Simulation summary

Task: estimate the the study of adsorption in HSE06+D4 (starting from r2SCAN's structures) result for K2Cu7ZnS6 (011) in Cmm2, No. 35 (remark: on one of two sides that nearly tie).
Answer: CH3 adsorption energy (HSE06+D4) 0.56 eV and HSE06-D4 adsorption energy of H relative to that of CH3 -0.97 eV